Computed values

1. YNbOTe2 in R-3m: HSE06+D3 magnetic moment per atom 0.00 μ_B/atom
2. K2Ba6Pt3 in P-3m1: r2SCAN+rVV10 magnetic moment per atom 0.00 μ_B/atom
3. KTlSe in Pmn21: r2SCAN+rVV10 incompressibility 18 GPa
4. Gd2CuO4 in I4/mmm: r2SCAN+U E_f -2.95 eV atom⁻¹
5. LaTeS in P4/nmm: r2SCAN CIELAB a* − b* -20
6. Ta5NbC3 in P31m: r2SCAN volume per atom 13.8 Å3/atom
7. Lu2Sc2Hf3O12 in P-1: r2SCAN incompressibility 182 GPa
8. TaPtAl in P6_3/mmc: HSE06 calculated bandgap 0.00 eV
9. ZnSb2 in Pna2_1: Boltzmann equation in r2SCAN+rVV10 off-diagonal fraction κ_OD/κ_L at 300 K (BTE, r2SCAN) 0.81 %, κ_L anisotropy (max/min) at 300 K from the r²SCAN phonon BTE 1.27, r2SCAN BTE phonon thermal conductivity κ_ph in the direction of poorest heat conduction at 300 K 6.02 W m⁻¹ K⁻¹, r2SCAN Boltzmann-equation mean phonon linewidth relative to frequency at 300 K 0.86 %, average lattice thermal conductivity at 300 K from the Boltzmann transport equation with r2SCAN 6.89 W m⁻¹ K⁻¹
10. MgZn5N4 in C2: HSE06 magnetic moment per atom 0.00 μ_B/atom
11. Gd2Ir3Zn in R-3m, (21-31) surface: r2SCAN work function 3.51 eV
12. Pt2HfO6 in Pnnm: r2SCAN, Reuss's bound at 300 K B_R (300 K, r2SCAN) 218.0 GPa